compound  space group  system  theory  directionally averaged tensile surface stress [N/m]
nickel disilicide(001) slab  Cmce, no. 64  terminated by half a plane of Si over Si  r2SCAN  -0.9
TmCuSn(21$\bar{3}$0) slab  P6$_{3}$/mmc, no. 194  terminated by half a plane of Tm over CuSn  r2SCAN  0.8